When As on N's site in BN (space group F-43m) (neutral, 1e20 defects/cm³) is calculated with r2SCAN + T-matrix and Boltzmann transport (remark: this method missed its lab check), the lattice thermal conductivity at 200 K is 522 W/(m K), the lattice thermal conductivity at 400 K is 293 W/(m K) and the lattice thermal conductivity at 600 K is 247 W/(m K).